{"compound": "rhombohedral GeS4Sc2", "space_group": "R-3m", "method": "r2SCAN+D3(BJ)", "lowest zone-centre optic mode frequency (negative when imaginary) [cm⁻¹]": -25.72}
{"compound": "trigonal Hg2Mg3S6Zn", "space_group": "P3m1", "method": "HSE", "lowest zone-centre optic mode frequency (negative when imaginary) [cm⁻¹]": 24.24}
{"compound": "tetragonal As4Ga5N", "space_group": "I-4", "method": "GGA-PBEsol", "lowest zone-centre optic mode frequency (negative when imaginary) [cm⁻¹]": 88.63}
{"compound": "orthorhombic calcium peroxide (CaO2)", "space_group": "Immm", "method": "HISS", "lowest zone-centre optic mode frequency (negative when imaginary) [cm⁻¹]": 244.6}
{"compound": "ilmenite-type magnesium metagermanate", "system": "+3% biaxial strain in (10-10), no Poisson relaxation", "method": "rigid-ion Morse (force field)", "lowest zone-centre optic mode frequency (negative when imaginary) [cm⁻¹]": 171.9}
{"compound": "tetragonal FeNiSi2", "space_group": "P4/mmm", "method": "HSE", "lowest zone-centre optic mode frequency (negative when imaginary) [cm⁻¹]": 158.1}
{"compound": "rhombohedral CGeV2", "space_group": "R-3m", "method": "SevenNet-0 (machine-learned potential)", "lowest zone-centre optic mode frequency (negative when imaginary) [cm⁻¹]": 115.1}
{"compound": "trigonal B2GaP3", "space_group": "P3m1", "method": "GGA-PBEsol", "lowest zone-centre optic mode frequency (negative when imaginary) [cm⁻¹]": 103.8}
{"compound": "orthorhombic AlAs2B2P", "space_group": "Imm2", "method": "GGA-PBEsol", "lowest zone-centre optic mode frequency (negative when imaginary) [cm⁻¹]": 141.1}
{"compound": "orthorhombic Ge5Si2Sn", "space_group": "Cmm2", "method": "r²SCAN", "lowest zone-centre optic mode frequency (negative when imaginary) [cm⁻¹]": 73.31}
{"compound": "trigonal HgPbS2", "space_group": "P3m1", "system": "at the lattice parameters of CdHgS2", "method": "PET-OMAD-S (machine-learned potential)", "lowest zone-centre optic mode frequency (negative when imaginary) [cm⁻¹]": -42.66}
{"compound": "Co2C", "space_group": "Pnnm", "system": "+1.2% uniaxial strain along [100]", "method": "MACE-MPA-0 (machine-learned potential)", "lowest zone-centre optic mode frequency (negative when imaginary) [cm⁻¹]": 87.31}